According to PBEsol, Y₄SiO₈ in C2/m (under 3 GPa) has a calculated smallest direct gap of 3.658 eV.
At the HSE06 level, C₆H₁₂O₆Re₂S₂ in P-1 (under 4 GPa) shows a calculated smallest direct gap of 3.097 eV and a directional harmonic mean hole mass ⟨1/m_h*⟩⁻¹ of 3.046 m_0.
According to HSE06@PBE, SnSi₇ (tin silicide) in I-42m (constrained to the GeSi₇ lattice) has a calculated smallest direct gap of 1.063 eV.
At the PBEsol level, SrCa₂Te₃ (strontium calcium telluride) in P-3m1 shows a calculated smallest direct gap of 2.388 eV.
At the HSE06 level, Pb₂Cd₂SnSe₅ (lead cadmium tin selenide) in Cm (constrained to the Pb₂Cd₂ZnSe₅ lattice) shows a calculated smallest direct gap of 1.379 eV.
At the rVV10 level, C₉H₈ClNO₃ in P-1 shows a calculated smallest direct gap of 3.085 eV.
According to DD-r²SCANH, RbKZnTe (rubidium potassium zinc telluride) in F-43m has a calculated smallest direct gap of 2.717 eV.
According to r2SCAN, Cu3AgNb4O12 in P1 has a calculated smallest direct gap of 0.900 eV.